Computed values

r2SCAN, against HSE06's band edges predicts that interstitial Mn in Y3BiO6 (R-3) has a donor energy level below the bottom of the conduction band of 2.23 eV and an ionization energy of the deepest defect level, measured from the nearer band edge of 1.61 eV.
r2SCAN+rVV10 predicts that η-Zr4Cu2O has a modulus of elasticity in shear of 66 GPa and a modulus of elasticity of 173 GPa.
DFT-r2SCAN predicts that Ca2TiO4 (I4/mmm) has a theoretical bandgap energy of 2.35 eV.
DFT-PBEsol predicts that Sc2TiPt3 (P4/mmm) has a bulk modulus B0 of 159 GPa.
DFT-r2SCAN gives Sc5Co (C2/m) a ΔHf of -0.06 eV/atom.
r2SCANh gives Zn2Si2SbAs3 (C2) a net magnetization of 0.00 Bohr magnetons per atom.
r2SCAN+rVV10 gives NiGe3S8F48 (C2/m) a V/N of 13.7 A^3/atom.
r2SCAN+rVV10 predicts that the (113) facet of BiSnSe2F (P4/nmm) has a surface energy σ of 0.36 J m⁻².